Task: estimate the HSE06 result for MgPb5Se3Te3 (No. 156) ((11-20) in-plane biaxial strain of -4.5%).
Answer: lattice strain perpendicular to the (11-20) planes 4.396 %

Task: estimate the PBEsol result for Mn4NiC2As (P-6m2) (+1.6% biaxial strain in the (11-20) plane).
Answer: lattice strain perpendicular to the (11-20) planes -1.368 %

Task: estimate the r2SCAN result for anti-CdI2-type ditantalum carbide ((11-20) in-plane biaxial strain of +1.5%).
Answer: lattice strain perpendicular to the (11-20) planes -0.935 %

Task: estimate the HSE06 result for Al5In2P6As (No. 160) ((11-20) in-plane biaxial strain of +0.75%).
Answer: lattice strain perpendicular to the (11-20) planes -0.459 %

Task: estimate the r2SCAN result for ordered Cd0.5Hg0.5S0.5Te0.5 (No. 156) ((11-20) in-plane biaxial strain of +0.5%).
Answer: lattice strain perpendicular to the (11-20) planes -0.558 %

Q: What does PBEsol give for Fe5Ge (P-3m1) (+1% biaxial strain in the (11-20) plane)?
A: The lattice strain perpendicular to the (11-20) planes is -0.679 %.

Task: estimate the r2SCAN result for Pd2Si (P-62m) (-1% biaxial strain in the (11-20) plane).
Answer: lattice strain perpendicular to the (11-20) planes 1.471 %

Q: What does HSE06 give for ordered In0.8Al0.2P0.8As0.2 (No. 160) ((11-20) in-plane biaxial strain of +2%)?
A: The lattice strain perpendicular to the (11-20) planes is -1.217 %.

Task: estimate the r2SCAN result for MoRaF6 (No. 166) ((11-20) in-plane biaxial strain of +1%).
Answer: lattice strain perpendicular to the (11-20) planes -0.762 %

Q: What does HSE06 give for ordered CsLaTe0.5Se1.5 (No. 156) ((11-20) in-plane biaxial strain of +3%)?
A: The lattice strain perpendicular to the (11-20) planes is -1.775 %.

Q: What does HSE06 give for 8H-zinc(II) sulfide ((11-20) in-plane biaxial strain of -2.4%)?
A: The lattice strain perpendicular to the (11-20) planes is 2.118 %.

Task: estimate the HSE06 result for PdCsO6Br (No. 149) ((11-20) in-plane biaxial strain of +1.5%).
Answer: lattice strain perpendicular to the (11-20) planes -0.807 %

Task: estimate the r2SCAN result for hexagonal diamond elemental silicon ((11-20) in-plane biaxial strain of -3.6%).
Answer: lattice strain perpendicular to the (11-20) planes 2.037 %

Q: What does r2SCAN give for WC-type molybdenum monophosphide ((11-20) in-plane biaxial strain of -1%)?
A: The lattice strain perpendicular to the (11-20) planes is 0.794 %.

Task: estimate the r2SCAN result for Rh3TiCa2 (No. 166) ((11-20) in-plane biaxial strain of +3.6%).
Answer: lattice strain perpendicular to the (11-20) planes -2.826 %

Q: What does r2SCAN give for ZnWV (No. 156) ((11-20) in-plane biaxial strain of -1%)?
A: The lattice strain perpendicular to the (11-20) planes is 0.771 %.

Task: estimate the r2SCAN result for Ti4InAs3 (P63/mmc) (+3% biaxial strain in the (11-20) plane).
Answer: lattice strain perpendicular to the (11-20) planes -2.503 %

Task: estimate the r2SCAN result for Cu4BeS5 (No. 160) ((11-20) in-plane biaxial strain of -1%).
Answer: lattice strain perpendicular to the (11-20) planes 1.107 %

Q: What does r2SCAN give for Ni3Co6NbTi2 (No. 160) ((11-20) in-plane biaxial strain of +1%)?
A: The lattice strain perpendicular to the (11-20) planes is -0.726 %.

Task: estimate the PBEsol result for NiPtCo (No. 156) ((11-20) in-plane biaxial strain of -1.5%).
Answer: lattice strain perpendicular to the (11-20) planes 1.142 %

Q: What does r2SCAN give for AlRu9 (No. 187) ((11-20) in-plane biaxial strain of -1.5%)?
A: The lattice strain perpendicular to the (11-20) planes is 1.091 %.

Q: What does HSE06 give for TlY2RbSe4 (No. 187) ((11-20) in-plane biaxial strain of +1%)?
A: The lattice strain perpendicular to the (11-20) planes is -0.622 %.

Task: estimate the PBEsol result for Ga2Pu (No. 191) ((11-20) in-plane biaxial strain of +0.75%).
Answer: lattice strain perpendicular to the (11-20) planes -0.532 %

Q: What does PBEsol give for HgEu3STe3 (No. 160) ((11-20) in-plane biaxial strain of +3%)?
A: The lattice strain perpendicular to the (11-20) planes is -2.541 %.

Q: What does HSE06 give for Zn2Cd3MgS6 (No. 156) ((11-20) in-plane biaxial strain of -1%)?
A: The lattice strain perpendicular to the (11-20) planes is 1.043 %.

Task: estimate the r2SCAN result for Al3Ni2Ru (No. 164) ((11-20) in-plane biaxial strain of +0.75%).
Answer: lattice strain perpendicular to the (11-20) planes -0.569 %

Task: estimate the PBEsol result for dipraseodymium trioxide (No. 164) ((11-20) in-plane biaxial strain of -3.6%).
Answer: lattice strain perpendicular to the (11-20) planes 3.639 %

Q: What does r2SCAN give for MoW4TaN6 (No. 187) ((11-20) in-plane biaxial strain of -1.5%)?
A: The lattice strain perpendicular to the (11-20) planes is 1.068 %.

Q: What does HSE06 give for delafossite AgInO2 (R-3m) (-1% biaxial strain in the (11-20) plane)?
A: The lattice strain perpendicular to the (11-20) planes is 0.859 %.

Task: estimate the r2SCAN result for ordered Mg0.25Hg0.75S (No. 160) ((11-20) in-plane biaxial strain of +4.5%).
Answer: lattice strain perpendicular to the (11-20) planes -4.223 %

Q: What does r2SCAN give for Ti3GeN2 (No. 194) ((11-20) in-plane biaxial strain of -2.25%)?
A: The lattice strain perpendicular to the (11-20) planes is 1.763 %.

Task: estimate the r2SCAN result for Ga3AuZr2 (No. 166) ((11-20) in-plane biaxial strain of +1.2%).
Answer: lattice strain perpendicular to the (11-20) planes -0.826 %